Computed values

[r2SCAN+rVV10] Cs1 Mn1 Se2 (C2/c, No. 15): K0 = 16 GPa
[r2SCAN] Ni1 P1 (Cmc2₁, No. 36): K0 = 167 GPa
[r2SCAN] Al1 Ni5 P1 (P4/mmm, No. 123): K0 = 199 GPa
[r2SCAN+rVV10] Ge3 Li1 P3 (P4/m, No. 83): K0 = 30 GPa
[r2SCAN] C5 Ca2 Th2 (Pbam, No. 55): K0 = 88 GPa
[r2SCAN] Ge1 Mg1 N4 Sn1 Zn1 (Pc, No. 7): K0 = 156 GPa
[r2SCAN] Bi3 O6 Y1 (I4̄2m, No. 121): K0 = 63 GPa
[r2SCAN+rVV10] I1 In7 Mo1 Sb15 Sn4 Zn4 (P1, No. 1): K0 = 45 GPa